First-principles data

Calculations on Ba3SrCl4Br4 (space group I4mm) with DFT (r2SCAN) yield an E_f of -2.77 eV atom⁻¹.
With DFT (PBEsol), we obtain for TiPtGe (space group P-6m2) an E_f of -0.82 eV atom⁻¹.